Simulation summary

| compound | case | method | remark | Cl 2p3/2 binding energy (referenced to the vacuum level of the adsorbate-free surface, calibrated to one measured line) [eV] |
|---|---|---|---|---|
| hydroxylated monoclinic HfO2(-111) surface (2.3 terminal OH/nm², 2.3 bridging OH/nm²) | Cl atom (in AlClHO; bonded to Al) of the adsorbed product of the step O-AlMeCl* + H2O → O-AlCl(OH)* + CH4 (earlier: AlMe2Cl monomer binds at O-H and loses Me as CH4), coverage = 0.76/nm2 | r2SCAN ΔSCF on r2SCAN+rVV10 geometries | its lab check passed, but had no case like this; the product may have lower forms | 204.46 |